Calculated properties

With rev-vdW-DF2, we obtain for CH3CH2I* → CH3CHI* + H* on Cp-precovered Ir(111) (1.9 Cp/nm²) (simulation cell of 1.61 nm² in the surface plane) (remark: not checked against measurements; the layer has a lower arrangement that the search missed) a reaction energy at infinite separation of the adsorbed species of -0.17 eV.
With rev-vdW-DF2, we obtain for the Si2Cl6 adsorbate on the NiSi(111) slab with mixed Ni–Si termination and a pre-existing adlayer of 2.6 PF3 units per nm² (simulation cell of 1.16 nm² in the surface plane) a longest Cl-Si bond length in the adsorbate of 2.06 Å and a d(Si–Si) in the adsorbate of 2.35 Å.
With DD-r2SCAN, we obtain for N_C–O_C in 4H-silicon carbide (hexagonal and quasi-cubic C sites, net spin 1 μB at charge 0 and 0 μB at charge -1, metastable configuration at charge -1) (remark: one charge is never the lowest (negative U); such values missed their lab check) an emission bandwidth at 0 K for hole capture by a center of charge -1 of 0.47 eV.
With PBEsol ΔSCF on r2SCAN+rVV10 geometries, we obtain for a C atom (in CHO2; bonded to H and 2 O) of reacted HCOOH (split into CHO2 (on In) and H (on O)) on hydroxylated cubic bixbyite In2O3(111) (3.4 bridging OH/nm²) (surface coverage 0.56 nm⁻²) (remark: other products may be lower; less sure, as electrons probably drifted into a level that the hole pulls down) a C 1s BE (vs. E_vac of the adsorbate-free surface, one-point calibration to experiment) of 292.84 eV.
Calculations on an extra Ir atom in amorphous Zr2Al2O7 (charge +1, mean over cells) with r2SCAN (remark: a learned potential made the glass) yield a QTAIM charge of Ir at the start of migration of 0.48 e, a net magnetic moment (spin) before the hop of 0.0 μB, a distance between Ir and the closest neighboring atom in the initial configuration for migration of 2.04 Å and a deformation energy of the glass, initial site of the hop of 2.37 eV.
Calculations on an O atom (bonded to 3 In; 2.80 Å from the defect) at an O vacancy with one H 2.7 Å away (charge -1; as H on metal; the missing O was bonded to 4 In; the metals nearest to the vacant site are In at 1.9 Å, In at 2.3 Å, In at 2.6 Å, In at 2.7 Å and In at 2.8 Å) in amorphous InGaZnO_x (In/Ga/Zn molar ratio 3/1/1) with LAK on r2SCAN geometries (remark: such values missed their lab check; a learned potential made the glass; it may ionize in a larger cell; metals trap two of the electrons, and in HSE06 such forms are almost never as stable as charge +1) yield a NQCC C_Q for ¹⁷O of 5.06 MHz.
With PBEsol at r2SCAN's lattice, we obtain for Ge_C–C_i in diamond (carbon) (charge state -1, Cs symmetry) (remark: the defect has a further local mode, which wasn't calculated) a length of the defect's shortest C-C bond of 1.329 Å.
With r2SCAN with a full core hole, we obtain for an O atom (neighbours Ga at 1.96 Å (which has 5 O), In at 2.11 Å (6 O), In at 2.19 Å (6 O), In at 2.27 Å (5 O); 2.09 Å from the defect) at an O vacancy (charge 0; the missing O was bonded to 2 In and 2 Ga; nearest metals Ga at 1.3 Å, In at 1.9 Å, In at 2.2 Å, Ga at 2.6 Å and Ga at 3.6 Å) in In-Ga-O in the amorphous phase (In:Ga at. ratio 1:1) (remark: such values missed their lab check; a learned potential made the glass) a defect-induced shift of the same atom's O K-edge onset of -0.28 eV and an O K-edge absorption centroid shift relative to the same atom without the defect of -0.06 eV.
Calculations on a freestanding 1.03-nm-thick (0001)-oriented thin film of trigonal Pd2Al3 (space group #164) (10-atomic-layer slab, both surfaces Al-terminated, unrelaxed spacing of 1.02 Å to the subsurface Pd layer, T = 300 K, transport along [1-100]) with r2SCAN (remark: not checked against measurements) yield a ballistic conductance per unit width for a Fermi level shift of -0.2 eV of 7.55 G₀/nm, a ballistic conductance per unit width for a Fermi level shift of -0.1 eV of 6.84 G₀/nm, a ballistic conductance per unit width for a Fermi level shift of +0.1 eV of 6.88 G₀/nm and a ballistic conductance per unit width for a Fermi level shift of +0.2 eV of 6.88 G₀/nm.
Calculations on an O atom (neighbours Ga at 1.75 Å (which has 4 O), Zn at 1.90 Å (4 O), In at 2.16 Å (4 O); 3.3 Å from the defect) at an O vacancy with one H 2.5 Å away (charge -1; as H on metal; the missing O was bonded to 2 In and 2 Zn; the metals nearest to the vacant site are In at 1.7 Å, Zn at 1.8 Å, In at 2.1 Å, Zn at 2.3 Å and Ga at 3.4 Å) in low-density a-InGaZnO4 (ρ = 5.24 g/cm³) with HSE06 on r2SCAN geometries (remark: such values missed their lab check; a learned potential made the glass; it may ionize in a larger cell; metals trap two of the electrons, and in HSE06 such forms are almost never as stable as charge +1) yield a NQCC C_Q for ¹⁷O of 4.84 MHz and an EFG asymmetry parameter η of 0.62.
With LDA on r2SCAN+rVV10 geometries, we obtain for a free-standing (110) film of 6 cation layers cut from rutile (P42/mnm) TiO2 (2×1 cell, bare, doped with 2 N for O and 1 O vacancy per 38 Å² cell, dopants in the second cation layer) (remark: not checked against measurements) an E_sol (NH3 in, H2O out) of 2.863 eV per N and a ΔE_vac(doped) − ΔE_vac(undoped) with ΔE_vac taken as dopant-side face minus far face of -0.85 eV.
With LAK ΔSCF on r2SCAN geometries, we obtain for an In atom (neighbours O at 2.00, 2.03, 2.11 and 2.14 Å; nearest metal In at 3.24 Å; 3.63 Å from the defect) at interstitial H (charge +1; as a hydroxyl; nearest metals Ga at 2.4 Å, Zn at 2.5 Å, Ga at 2.8 Å, Zn at 2.9 Å and Ga at 3.1 Å) in amorphous In-Ga-Zn oxide (In:Ga:Zn = 3:2:1) (remark: not checked against measurements; a learned potential made the glass; without the cell's charged background, about 0.2 eV higher per unit of positive charge) a XPS chemical shift ΔE_b of the In 3d level relative to its mean in the defect-free film of 0.14 eV.